{"compound": "F-Si(100) surface (2×1, 1 F on each dimer atom)", "system": "etch step (*Si)2(*SiF)SiF + HF(g) → (*Si)(*SiF)SiF2 + *SiH (HF breaking the Si-Si back bond; doped with As; As in place of a subsurface Si, two bonds from the site), cell area 1.18 nm²", "method": "RPBE//r2SCAN+rVV10", "remark": "not checked against measurements; a state is metallic, and so sensitive to the k-mesh", "adsorption energy before reaction (negative if bound) [eV]": -0.02}
{"compound": "hydroxylated α-cristobalite SiO₂(101) with 4.9 single silanols per nm²", "system": "etch step (*O)2(*S)SiF + HCl(g) → (*O)(*S)SiClF + *OH (HCl breaking the Si-O back bond; S in place of one of the site's O neighbours), 1.63 nm² supercell", "method": "r2SCAN+rVV10", "remark": "not checked against measurements", "adsorption energy before reaction (negative if bound) [eV]": -0.34, "reaction energy (from the separated reactants to the product) [eV]": 0.77, "reaction energy (from the separated reactants to the product, at the best site found) [eV]": 0.22}
{"compound": "otherwise H-covered 4H-SiC(0001)", "system": "reaction H(g) + CH3* → CH4(g) (abstraction by a radical) at a surface Si atom, a neighbouring Si bears H, 0.98 nm² cell", "method": "rev-vdW-DF2//r2SCAN+rVV10", "remark": "not checked against measurements", "adsorption energy before reaction (negative if bound) [eV]": -0.03, "reaction energy (from the separated reactants to the separated products) [eV]": -1.03, "reaction energy (from the separated reactants to the adsorbed products, before desorption) [eV]": -1.14, "desorption energy of the gaseous product [eV]": 0.11}
{"compound": "hydroxylated m-HfO₂(1̄11) (2.3 terminal OH nm⁻², 2.3 bridging OH nm⁻²)", "system": "reaction O-H* + HfCp2Me2 → O-Hf(C5H5)2Me* + CH4 (first ligand exchange), 1.31 nm² supercell", "method": "HSE06-D3(BJ)//r2SCAN+rVV10", "remark": "not checked against measurements", "adsorption energy before reaction (negative if bound) [eV]": -1.37, "reaction energy (from the separated reactants to the separated products) [eV]": -2.72, "reaction energy (from the separated reactants to the separated products, at the best site found) [eV]": -2.90, "reaction energy (from the separated reactants to the adsorbed products, before desorption) [eV]": -3.09, "desorption energy of the gaseous product [eV]": 0.37}
{"compound": "bixbyite In₂O₃(111) with a bridging hydroxyl coverage of 3.4 OH/nm²", "system": "reaction OH* + aniline → NHPh* + H2O (surface group's replacement), 1.78 nm² supercell", "method": "RPBE//r2SCAN+rVV10", "remark": "not checked against measurements", "adsorption energy before reaction (negative if bound) [eV]": 0.22, "reaction energy (from the separated reactants to the separated products, at the best site found) [eV]": 0.96}
{"compound": "otherwise H-covered Si(001)-2×1", "system": "reaction Ge2H6(g) → GeH3* + GeH3* (dissociative adsorption; GeH3 goes to the Si atom and GeH3 to the Ge atom) at the two atoms of one dimer (bare Si and bare Ge), 2.36 nm² cell", "method": "RPBE//r2SCAN+rVV10", "remark": "not checked against measurements", "adsorption energy before reaction (negative if bound) [eV]": 0.05, "reaction energy (from the separated reactants to the product, at the best site found) [eV]": -1.54}
{"compound": "H-covered diamond(111)", "system": "reaction CH3(g) + H* → CH4(g) (abstraction by a radical) at a surface C atom, 0.88 nm² supercell", "method": "ωB97M-V//r2SCAN+rVV10 with a CCSD(T) cluster correction", "remark": "not checked against measurements", "adsorption energy before reaction (negative if bound) [eV]": -0.13, "reaction energy (from the separated reactants to the separated products) [eV]": -0.15, "reaction energy (from the separated reactants to the adsorbed products, before desorption) [eV]": -0.32, "desorption energy of the gaseous product [eV]": 0.17}
{"compound": "β-Si₃N₄(0001) surface with 6.0 NH₂/nm² and 6.0 NH/nm²", "system": "reaction N-SiCl3* + N2H4 → N-SiCl2(NHNH2)* + HCl (co-reactant's ligand exchange; following N-H* + SiCl4 → N-SiCl3* + HCl; the grafted Si is bonded to one NH of the surface), 1.50 nm² supercell", "method": "HSE06-D3(BJ)//r2SCAN+rVV10", "remark": "not checked against measurements", "adsorption energy before reaction (negative if bound) [eV]": -0.63, "reaction energy (from the separated reactants to the separated products, at the best site found) [eV]": 0.21}
{"compound": "AlN(101̄0) with Al-NH₂ and N-H surface groups, one on each top Al and N atom", "system": "reaction N-AlMeCl* + NH3 → N-AlCl(NH2)* + CH4 (co-reactant's ligand exchange; following N-H* + AlMe2Cl → N-AlMeCl* + CH4; the grafted Al is bonded to one N and one NH2 of the surface), 0.93 nm² supercell", "method": "RPBE//r2SCAN+rVV10", "remark": "not checked against measurements", "adsorption energy before reaction (negative if bound) [eV]": 0.06, "reaction energy (from the separated reactants to the separated products) [eV]": -1.03, "reaction energy (from the separated reactants to the separated products, at the best site found) [eV]": -1.05, "reaction energy (from the separated reactants to the adsorbed products, before desorption) [eV]": -0.90, "desorption energy of the gaseous product [eV]": -0.13}
{"compound": "clean Si(001)-(2×1)", "system": "reaction SiH2Cl2(g) → SiHCl2* + H* (dissociative adsorption; SiHCl2 goes to the Sn atom and H to the Si atom) at the two atoms of one dimer (bare Si and bare Sn), 2.36 nm² supercell", "method": "RPBE//r2SCAN+rVV10", "remark": "not checked against measurements", "adsorption energy before reaction (negative if bound) [eV]": 0.16, "reaction energy (from the separated reactants to the product, at the best site found) [eV]": -0.87}
{"compound": "hydroxylated α-Al2O3(0001), with 15.3 bridging OH per nm²", "system": "reaction O-SiMe3* + ZnEt2 → O-ZnEt* + SiMe3Et (inhibitor's displacement; following O-H* + SiMe3(NMe2) → O-SiMe3* + HNMe2; the grafted Si is bonded to one O of the surface), 1.37 nm² cell", "method": "r2SCAN+rVV10", "remark": "not checked against measurements", "adsorption energy before reaction (negative if bound) [eV]": -0.83, "reaction energy (from the separated reactants to the separated products) [eV]": -0.12, "reaction energy (from the separated reactants to the separated products, at the best site found) [eV]": -0.40, "reaction energy (from the separated reactants to the adsorbed products, before desorption) [eV]": -0.67, "desorption energy of the gaseous product [eV]": 0.55}
{"compound": "clean Ge(001)-(2×1)", "system": "reaction Si2H6(g) → Si2H5* + H* (dissociative adsorption) at the two atoms of one dimer (bare Ge and bare Ge), 2.56 nm² supercell", "method": "RPBE//r2SCAN+rVV10", "remark": "not checked against measurements", "adsorption energy before reaction (negative if bound) [eV]": 0.39, "reaction energy (from the separated reactants to the product) [eV]": -0.78}
{"compound": "InF₃ (011̄2)", "system": "ligand transfer F* + BCl3 → Cl* + BFCl2, which hands Cl to a top In atom (originally bonded to 6 F; already with 1 Cl in place of as many F), 1.17 nm² supercell", "method": "RPBE//r2SCAN+rVV10", "remark": "not checked against measurements", "adsorption energy before reaction (negative if bound) [eV]": -0.35, "reaction energy (from the separated reactants to the separated products) [eV]": -0.36, "reaction energy (from the separated reactants to the adsorbed products, before desorption) [eV]": -0.88, "desorption energy of the gaseous product [eV]": 0.51}